## h-BN, B antisite on the N site, at the measured lattice, charge +1, spin 1/2, about C1 symmetry, nucleus: B with 2 N at 1.41 to 1.44 Å and 1 B at 1.83 Å, 1.83 Å from the atom with the most spin
r2SCAN on HSE06 geometries results
remark: the state is in doubt; in a test radical the isotropic part was over 25% off the all-electron value
¹¹B isotropic HFCC: 125 MHz
¹¹B anisotropic hyperfine constant b (A∥ = a + 2b): 17.1 MHz